First-principles data

With DFT-r2SCAN, we obtain for ScPt2Hg [P4/mmm] a density of 15.16 g/cm³, a mean distance to the nearest neighbour of 2.886 Å, a lattice constant a of 4.187 Å, a lattice constant c of 3.972 Å and a mean distance from the Hg site to its 12 nearest neighbours of 2.911 Å. Calculations on VPtTe4 [P2/m] with r2SCAN+D3(BJ) yield a density of 8.117 g/cm³, a mean distance to the nearest neighbour of 2.699 Å, a lattice constant a of 5.797 Å, a lattice constant b of 3.875 Å, a lattice constant c of 6.889 Å and a β of the conventional cell of 90.61 °. With DFT-r2SCAN, we obtain for InGa3Sb2As2 [R3m, rhombohedral] (8 GPa) a density of 6.090 g/cm³, a mean distance to the nearest neighbour of 2.457 Å and a mean distance from the Sb site to its 4 nearest neighbours of 2.560 Å. With DFT-HSE06, we obtain for CsLaOTe [R3m] a density of 5.711 g/cm³, a mean distance to the nearest neighbour of 2.942 Å, a lattice constant a of 4.119 Å, a lattice constant c of 24.66 Å and a mean distance from the O site to its 3 nearest neighbours of 2.525 Å. Calculations on C6At6 [P21/c, monoclinic] with r2SCAN+D3(BJ) yield a density of 6.870 g/cm³, a mean distance to the nearest neighbour of 1.823 Å, a lattice constant a of 8.912 Å, a lattice constant b of 4.412 Å, a lattice constant c of 18.15 Å and a β of the conventional cell of 115.5 °. With DFT-r2SCAN, we obtain for Sn5C4O [R-3m] a density of 7.822 g/cm³, a mean distance to the nearest neighbour of 2.337 Å, a lattice constant a of 3.409 Å, a lattice constant c of 41.61 Å and a mean distance from the Sn site to its 6 nearest neighbours of 2.412 Å. With DFT-PBEsol, we obtain for CoPt3Ti3Al [C222, orthorhombic] a density of 11.66 g/cm³, a mean distance to the nearest neighbour of 2.590 Å, a lattice constant a of 5.491 Å, a lattice constant b of 7.617 Å, a lattice constant c of 5.550 Å and a mean distance from the Pt site to its 12 nearest neighbours of 2.746 Å. Calculations on ZnAl2O4 spinel [Fd-3m, cubic] (+0.5% [110] uniaxial strain) with DFT-HSE06 yield a density of 4.592 g/cm³, a mean distance to the nearest neighbour of 1.917 Å, a shortest distance from O to its first shell of neighbours of 1.910 Å, a longest distance from O to its first shell of neighbours of 1.956 Å and a mean transverse strain of -0.143 %. In experiments on unstrained ZnAl2O4 (gahnite, Fd-3m), the density is 4.62 g/cm³ (298 K).